{"formula": "nickel-containing Σ = 13 (431)[-111] symmetrical tilt boundary in body-centred cubic Mo", "case": "0.99 solute atoms per nm²", "xc": "r²SCAN", "remark": "this method missed its lab check", "solute segregation energy from its most stable site in bulk Mo to the most favourable segregation site (negative for exothermic segregation) [eV]": -1.06}